First-principles data

formula, space group, case, theory, electron affinity [eV], experiment
PbBr2, P-3m1, "sheet, 2 layers", DFT-PBE, 4.2, -
alpha-cristobalite SiO₂ (001), "P4₁2₁2, #92", 7.0 Å thick, hybrid DFT (HSE06), 4.1, "SiO2 (amorphous): electron affinity 0.9 eV (300 K, approximate)"
PbCdSSe, R3m, "(11-20) surface, 8.5 Å film", DFT-PBE, 3.5, -
t-HfO₂ (100), -, 12.4 Å thick, DFT-PBEsol, 1.8, HfO2 (phase not stated): electron affinity 2.7 eV
Ga2 N1 P1 (112̄0), "P3m1, #156", 7.0 Å thick, WC, 4.3, -
Cd2 S1 Se1 (112̄0), "R3m, #160", 8.6 Å thick, DFT-PBEsol, 4.4, -
GeBi2Se2Te2, R-3m, "(10-11) surface, 3.6 Å film", DFT (r2SCAN), 4.2, -
B3 In1 P2 Sb2 (112̄0), "R3m, #160", 7.4 Å thick, DFT-PBE, 4.3, -